First-principles data

Q: What does r²SCAN+D3(BJ) give for ordered WS₁.₅Se₀.₅ (R3m) (ε_biax = -2.4% in the (0001) plane)?
A: The strain energy is 20.50 meV/atom and the avg. in-plane stress (+ = tension) is -7.638 GPa.

Q: What does DFT-PBEsol give for orthorhombic potassium metaaluminate (ε_biax = -1.6% in the (001) plane)?
A: The strain energy is 2.260 meV/atom and the avg. in-plane stress (+ = tension) is -1.612 GPa.

Q: What does DFT-PBEsol give for Ga3Al3P4N2 (P3m1) (-1.2% biaxial strain in the (11-20) plane)?
A: The strain energy is 3.249 meV/atom and the avg. in-plane stress (+ = tension) is -2.660 GPa.

Task: estimate the PET-OMAD-S (machine-learned potential) result for Ba₃GeO (Pnma) (+1.2% [001]/[100] shear strain).
Answer: strain energy 0.341 meV/atom and shear stress 0.303 GPa

Q: What does MACE-MPA-0 (machine-learned potential) give for VTi5C6 (C2/m) (+0.75% biaxial strain in the (100) plane)?
A: The strain energy is 1.987 meV/atom and the avg. in-plane stress (+ = tension) is 4.230 GPa.

Task: estimate the GFN1-xTB (tight binding) result for 413 MAX phase AlTi₄N₃ (+5.4% [11̄00]/[112̄0] shear strain).
Answer: strain energy 8.967 meV/atom and shear stress 5.239 GPa

Q: What does MEAM (force field) give for Co2Pt (P-3m1) (-1% biaxial strain in the (0001) plane)?
A: The strain energy is 3.286 meV/atom and the avg. in-plane stress (+ = tension) is -4.240 GPa.

Task: estimate the PET-OMat-S (machine-learned potential) result for Co₃FeV₂ (C2) ((001) plane strained biaxially by +4.5%, remaining dimensions unchanged).
Answer: strain energy 62.51 meV/atom and avg. in-plane stress (+ = tension) 18.34 GPa

Q: What does PET-OMat-S (machine-learned potential) give for Co₆TiGe₆ (P6/mmm) (-0.75% [0001] uniaxial strain)?
A: The strain energy is 0.821 meV/atom and the uniaxial normal stress (compression negative) is -2.697 GPa.

Task: estimate the r²SCAN+rVV10 result for Bi4SSeTe4 (R3m) (+2% uniaxial strain along [11-20], other dimensions held).
Answer: strain energy 2.951 meV/atom and uniaxial normal stress (compression negative) 1.466 GPa

Q: What does DFT-r2SCAN give for Sn₂PbBaO₆ (Amm2) (ε_biax = +0.5% in the (001) plane)?
A: The strain energy is 0.458 meV/atom and the avg. in-plane stress (+ = tension) is 1.328 GPa.

Q: What does r²SCAN+D3(BJ) give for Zr₃TiSSe₇ (P3m1) (ε_biax = +3.6% in the (0001) plane)?
A: The strain energy is 26.01 meV/atom and the avg. in-plane stress (+ = tension) is 4.498 GPa.